DFT results

Within DFT (PBEsol), B2 PdCu (Pm-3m) (remark: without LO-TO splitting) is found to have a highest zone-center phonon of 223 cm-1.
Within DFT (PBEsol), InGaAlP3 (indium gallium aluminum phosphide) (P3m1) (under uniaxial strain of +0.8% in the [0001] direction) (remark: without LO-TO splitting) is found to have a highest zone-center phonon of 430 cm-1.
BeZnS2 (beryllium zinc sulfide) (R3m) (under uniaxial strain of +1% in the [0001] direction) was studied in DFT (PBEsol), where its mean transverse strain equals -0.227 %.
ZrNbC2 (zirconium niobium carbide) (P4/mmm) was studied in DFT (PBEsol) (remark: doubtful), where its energy of mixing from ZrC and NbC in the Fm-3m structure equals 9.521 meV/atom.
Experimentally, unstrained PbTe (rock salt, Fm-3m) has a band gap of 0.31 eV (300 K). Within DFT (PBEsol), B1 PbTe ((001) plane strained biaxially by +0.5%) is found to have a computed band gap of 0.67 eV.
intermetallic Li2AgSn (F-43m) was studied in DFT (PBEsol), where its elastic constant C44 equals 50.32 GPa and its Poisson's ratio (Hill average) equals 0.287.
Within MACE-MPA-0 (machine-learned potential), intermetallic AgAl5 (P2/m) is found to have a lowest optical phonon at the zone centre (negative if imaginary) of 69.81 cm⁻¹.
HfMo2 (Fd-3m) was studied in WC, where its density of states within about 0.2 eV of the Fermi level equals 0.523 states/eV per atom.
intermetallic W5Ti3 (R32) (lattice parameters set to W5Mo3 values) was studied in DFT (PBE), where its computed band gap equals 0.00 eV.
When RuGa (Pm-3m) is measured, a = 3.01 Å (CsCl type). B2 RuGa was studied in DFT (PBEsol), where its lattice constant a equals 2.989 Å, its density equals 10.62 g/cm³, its mean distance to the nearest neighbour equals 2.589 Å, its shortest distance from Ga to its first shell of neighbours equals 2.589 Å and its longest distance from Ga to its first shell of neighbours equals 2.589 Å.
W2BSi (P-6m2) was studied in DFT (r2SCAN), where its lowest optical phonon at the zone centre (negative if imaginary) equals 150.4 cm⁻¹, its resistivity from phonons at 300 K (in the basal plane) equals 65.78 μΩ cm, its resistivity from phonons at 300 K (along c) equals 30.74 μΩ cm, its electron-phonon coupling constant λ equals 1.009 and its electrons' mean free path at 300 K equals 2.535 nm.
zinc-blende GaP (F-43m) (+1.6% (001) biaxial strain, out-of-plane dimension fixed) was studied in GFN1-xTB (tight binding), where its energy relative to the unstrained cell equals 5.372 meV/atom and its mean in-plane stress, positive in tension equals 2.301 GPa.